First-principles data

r²SCAN+rVV10 predicts that a ferroelectric Pca2_1 Hf0.5Zr0.5O2(111) film sandwiched between Ru(0001) electrodes under short-circuit conditions (6 cation planes thick, ordered alloy, hcp Ru strained to fit the film, abrupt single-domain model, polarization counted from cubic fluorite, with 1/2 O removed and 1/2 N added for each outermost cation at its top interface, polarized toward the top interface, at the interface that the polarization points away from) (remark: not checked against measurements) has a Hf(film)–Ru(electrode) contacts per unit interface area of 15.5 per nm², a shortest Hf(film)–Ru(electrode) distance of 2.99 angstrom and a mean contact distance d(Hf_film–Ru_electrode) of 3.42 angstrom.